Calculated properties

compound  space group  case  functional  V/N [Å³/atom]
Cs2CAs2  C2/m  -  PET-OMAD-S (machine-learned potential)  38.4
TiPdAu  Cmme  (2,2) superlattice  SevenNet-0 (machine-learned potential)  16.5